Simulation summary

DD-PBE0 on HSE06 geometries run on monoclinic HfO2 (P21/c), S incorporated on the O sublattice neighboring a Hf vacancy, charge -1, spin 1/2, on the O site with 3 Hf at a mean 2.08 Å, about C1 symmetry, nucleus: Hf with 6 O at 1.96 to 2.24 Å and 1 S at 2.77 Å, 2.77 Å from the atom with the most spin (remark: this charge is never the stable one) finished: integrated spin magnetization in the atom's Voronoi volume = 0.000 electrons
r2SCAN on HSE06 geometries run on zinc-blende GaP (F-43m), Cd on Ga's site next to a vacancy of P, charge +1, spin 1/2, about Cs symmetry, nucleus: P with 4 Ga at 2.36 Å, 5.79 Å from the atom with the most spin, mean of 2 alike (remark: this charge is never the stable one) finished: integrated spin magnetization in the atom's Voronoi volume = 0.005 electrons
hybrid DFT (HSE06) run on sapphire (Al2O3), Pt incorporated on the Al sublattice, charge 0, spin 1/2, about C1 symmetry, nucleus: Pt with 6 O at 2.00 to 2.19 Å, part of the defect and with the most spin finished: integrated spin magnetization in the atom's Voronoi volume = 0.620 electrons, integrated s spin density inside the atomic PAW sphere = 0.005 electrons, N_d↑ − N_d↓ in the atom's PAW sphere = 0.619 electrons
hybrid DFT (HSE06) run on A-type La2O3, Ni incorporated on the La sublattice, charge -1, spin 1, about C3v symmetry, nucleus: La with 7 O at 2.37 to 2.86 Å, 3.94 Å from the atom with the most spin, mean of 6 alike finished: integrated spin magnetization in the atom's Voronoi volume = 0.001 electrons
DD-PBE0 on HSE06 geometries run on 4H-SiC, Ti incorporated on the Si sublattice neighboring the C self-interstitial, 4H polytype, charge -1, spin 1/2, on the quasi-cubic site of Si, about Cs symmetry, nucleus: Ti with 5 C at 1.91 to 2.09 Å, part of the defect, 1.91 Å from the atom with the most spin finished: integrated spin magnetization in the atom's Voronoi volume = 0.141 electrons
r2SCAN on HSE06 geometries run on tetragonal GeO2, Al incorporated on the Ge sublattice neighboring N incorporated on the O sublattice, charge +1, spin 1/2, about C1 symmetry, nucleus: Ge with 5 O at 1.84 to 1.92 Å and 1 N at 1.94 Å, 1.94 Å from the atom with the most spin (remark: this charge is never the stable one) finished: integrated spin magnetization in the atom's Voronoi volume = -0.006 electrons
hybrid DFT (HSE06) run on monoclinic ZrO2 (P21/c), Hf incorporated on the Zr sublattice neighboring Y incorporated on the Zr sublattice, charge +1, spin 1, about C1 symmetry, nucleus: Hf with 7 O at 2.04 to 2.26 Å, part of the defect, 3.83 Å from the atom with the most spin finished: integrated spin magnetization in the atom's Voronoi volume = 0.000 electrons
r2SCAN on HSE06 geometries run on hexagonal GaN, Ag interstitial, charge +2, spin 1/2, about Cs symmetry, nucleus: Ag with 5 N at 2.07 to 2.45 Å and 5 Ga at 2.35 to 2.57 Å, part of the defect, 2.07 Å from the atom with the most spin finished: integrated spin magnetization in the atom's Voronoi volume = 0.116 electrons